Simulation summary

BaAgZn$_2$ (space group #166), (11$\bar{2}$0) surface, 9.0 Å film
functional: MS-PBEl
work function: 2.69 eV

V$_2$WNi (space group #123)
functional: HSE12
remark: doubtful: the cells may be in different spin or electronic states, so their differences needn't come from the stated change
density of states within about 0.4 eV of the Fermi level: 0.671 states/eV per atom

Pd$_2$Au$_{16}$In$_9$ (space group #107), close pair
functional: SevenNet-0 (machine-learned potential)
interaction energy of the pair (negative for attraction): 0.028 eV

CdIn$_2$GeAs$_4$ (space group #121), (100) surface, 9.0 Å film
functional: PBEsol
ionization potential: 4.79 eV

Cd$_2$SSe (space group #141), V$_\text{Se}^{×}$ defect, 32-atom cell, from the pure elements
functional: HSE06
remark: doubtful: it includes the strain energy of another functional's geometry
defect formation energy: 2.43 eV

La$_3$TiAlS$_7$ (space group #173), Sn$_\text{Al}$ defect, 1 in 4
functional: r²SCAN
substitution energy: 3.00 eV

V4Se7S (space group P3m1)
functional: rVV10
density of states within about 0.4 eV of the Fermi level: 0.622 states/eV per atom
spin polarisation near the Fermi level: 33.46 %
largest spin moment on one atom: 1.064 μB
energy of mixing from VSe2 and VS2 in the P-3m1 structure: -5.793 meV/atom

KNa$_2$AsS$_4$ (space group #121), V$_\text{As}^{×}$ defect, 32-atom cell
functional: r²SCAN
mean outward shift of the defect site's first shell of neighbours: -0.732 Å
largest shift of a host atom: 1.103 Å

HfRuSi (space group #62), (100) surface, 6.4 Å film
functional: BLYP
remark: doubtful: it includes the strain energy of another functional's geometry
surface energy: 2.17 J/m²

Bi$_4$Sb$_2$Se$_9$ (space group #12)
functional: N12
remark: doubtful: it includes the strain energy of another functional's geometry
energy of mixing from Bi2Se3 and Sb2Se3 in the P-3m1 structure: -3.404 meV/atom

Na$_2$In$_2$GeSe$_6$ (space group #9), Al$_\text{Ge}$ defect, 1 in 4
functional: r²SCAN
remark: doubtful: it includes the strain energy of another functional's geometry
substitution energy: -0.58 eV

CaScNi$_2$Al$_4$ (space group #38), Na$_\text{Ca}$ defect, 1 in 4
functional: PBEsol
substitution energy: 1.32 eV

CaCu$_2$O$_3$ (space group #59), N$_\text{O}$ defect (4-fold site), 1 in 24
functional: PBEsol
substitution energy: 3.85 eV

PbNbO$_3$ (space group #221)
functional: MS0
density of states within about 0.4 eV of the Fermi level: 0.365 states/eV per atom

La$_2$PdCu$_3$Sn$_4$ (space group #21), Ge$_\text{Sn}$ defect (site 2 of 3), 1 in 12
functional: r²SCAN
density of states within about 0.4 eV of the Fermi level: 0.417 states/eV per atom

VSnS4 (space group P2/c), sheet, 2 layers
functional: HISS
remark: doubtful: this k-mesh is coarse for a metal
ionization potential: 7.49 eV

Ba$_2$Ir$_3$O$_8$ (space group #12)
functional: PBEsol
remark: without LO-TO splitting
top optical phonon: 628 cm⁻¹

Ta$_3$Ni$_2$ (space group #139), (110) surface, 4.5 Å film
functional: r²SCAN+rVV10
calculated band gap: 0.00 eV

rhombohedral LaAlO3 (space group R-3c), W substituting for La, 1 in 8
functional: PBEsol
lattice constant a: 5.346 Å
lattice constant c: 13.09 Å
mean distance from the doped site to its 12 nearest neighbours: 2.603 Å
change in volume per atom: 0.054 %

SrS$_2$O (space group #41)
functional: MS1
mean electron mass: 1.01 electron masses

La$_2$Sn$_5$ (space group #10), Hf$_\text{La}$ defect (12-fold site), 1 in 8
functional: PBEsol
density of states within about 0.4 eV of the Fermi level: 0.495 states/eV per atom

BaPdGa (space group #198)
functional: PBEsol
bulk modulus: 50 GPa

Ga$_2$SnBi$_2$ (space group #139), (101) surface, 11.2 Å film
functional: PBEsol+D3
remark: doubtful
density of states within about 0.2 eV of the Fermi level: 0.500 states/eV per atom

Ti$_4$VN$_4$ (space group #87), (001) surface, 4.2 Å film
functional: r²SCAN
mean distance to the nearest neighbour: 2.018 Å
distance between the film's outermost nuclei: 2.310 Å
shortest distance between two atoms: 2.008 Å